Q: What does PET-OMat-S (machine-learned potential) give for K<sub>2</sub>CdCl<sub>4</sub> (space group I4/mmm)?
A: The elastic modulus C<sub>44</sub> is 5.52 GPa, the Poisson's ratio (Hill) is 0.331, the polycrystalline P-wave velocity is 3.473 km s⁻¹, the v<sub>t</sub> (polycrystal) is 1.744 km s⁻¹ and the Θ<sub>D</sub> (elastic) is 184.6 K.

Measurements on Ti2AlN (MAX phase, P63/mmc) at ambient pressure find a resistivity of 25 μΩ cm (300 K, residual resistivity ratio 8.5) and a resistivity of 35.002 μΩ cm (polycrystal, conductivity of a pellet).
Task: estimate the r2SCAN result for Ti<sub>2</sub>AlN MAX phase (pressurized to 15 GPa).
Answer: 300 K lattice-scattering resistivity in the basal plane 12.66 μΩ·cm, c-axis electron-phonon resistivity at 300 K 19.55 μΩ·cm, λ 0.261 and electron mean free path λ (300 K) 9.914 nm